First-principles data

Within r2SCAN, the Y–H complex (Y_Al–H_i) in alpha-alumina (charge +1, C1 symmetry, atom: the defect's H, with 1 O as neighbours) is found to have a H···O distance to the nearest acceptor that the O–H bond points toward of 1.73 Å, a D···A distance (O–H···O, nearest acceptor faced by the bond) of 2.56 Å and an angle at H between the donor O and the nearest acceptor (O) that the O-H group faces of 139 deg.
Within PBEsol, (Ca, Ti)-codoped AlN in the rocksalt structure (25% and 25% of cation sites, respectively) (σ = 0, single SQS configuration, Al24Ca12Ti12N48) (remark: the same calculation in r2SCAN+rVV10 missed its lab check) is found to have an E − E_wz of 92.8 meV per formula unit.
Mo on W's site at the top of the slip by 1/2[11-1] on (112) in W (Im-3m) was studied in RPBE on r2SCAN geometries (remark: not checked against measurements), where its E_seg at the site nearest the fault plane, negative for binding equals -0.066 eV.
An In atom (bonded to 6 O at 2.05 to 2.35 Å) in low-density amorphous InGaZnO4 (5.53 g/cm³) (defect-free quenched configuration #5) was studied in r2SCAN with semicore states (remark: such values missed their lab check, which had only other elements; a learned potential made the glass), where its ¹¹⁵In quadrupolar coupling constant C_Q equals -152 MHz.